an unsupported 6-cation-layer Hf0.5Zr0.5O2 (001) slab cleaved from the monoclinic P21/c phase (alternating Hf and Zr planes, 1 H2O adsorbed per 27 Å² cell on each surface) was studied in r²SCAN+rVV10 (remark: not checked against measurements; sensitive to the arrangement of H), where its average bond length d_avg of O coordinated to 2 metal atoms at the surface with lower E_vac equals 1.99 Å, its average Bader charge of 2-fold cation-coordinated oxygen at the lower-vacuum-level surface equals -1.24 e, its average bond length d_avg of O coordinated to 3 metal atoms at the surface with lower E_vac equals 2.11 Å, its average Bader charge of 3-fold cation-coordinated oxygen at the lower-vacuum-level surface equals -1.32 e, its average cation–OH bond length for OH coordinated to 2 cations on the lower-vacuum-level face equals 2.17 Å and its ⟨q_Bader⟩ for OH coordinated by 2 cations on the lower-E_vac surface equals -0.68 e. Within r²SCAN+rVV10, an unsupported 6-cation-layer HfO2 (001) slab cleaved from the monoclinic P21/c phase (p(1×2) cell, clean slab) (remark: not checked against measurements) is found to have an average metal–oxygen bond distance for surface O bonded to 2 cations of 1.97 Å, a mean Bader charge q_B of μ_2-O at the surface of -1.23 e, an average metal–oxygen bond distance for surface O bonded to 3 cations of 2.10 Å, a mean Bader charge q_B of μ_3-O at the surface of -1.32 e, an average metal–oxygen bond distance for surface O bonded to 4 cations of 2.23 Å and a mean Bader charge q_B of μ_4-O at the surface of -1.38 e. Within r²SCAN+rVV10, a free-standing α-PbO2-type (Pbcn) TiO2(100) slab with 4 cation layers (indexed with a = 4.5 Å, b = 5.5 Å, c = 4.9 Å, no adsorbates) (remark: not checked against measurements) is found to have an average metal–oxygen bond distance for surface O bonded to 2 cations of 1.82 Å, a mean Bader charge q_B of μ_2-O at the surface of -1.04 e, an average metal–oxygen bond distance for surface O bonded to 3 cations of 1.96 Å and a mean Bader charge q_B of μ_3-O at the surface of -1.19 e. Within r²SCAN+rVV10, a freestanding (001)-oriented ZrO2 thin film 6 cation layers thick, cut from the ferroelectric orthorhombic Pca2_1 phase (polarization along c, 1 OH⁻ adsorbed on the positive surface and 1 H⁺ on the negative surface per 27 Å² cell) (remark: not checked against measurements) is found to have a ⟨d_M–O⟩ for μ_2-O at the negative polar surface of 2.01 Å, a mean QTAIM charge of O coordinated by 2 cations at the negative-polarization surface of -1.24 e, a ⟨d_M–O⟩ for μ_3-O at the negative polar surface of 2.18 Å, a mean QTAIM charge of O coordinated by 3 cations at the negative-polarization surface of -1.35 e, an avg. OH–cation bond length (CN 2, negative polar face) of 2.19 Å and an average Bader charge q_B of OH bridging 2 cations on the negatively polarised face of -0.68 e.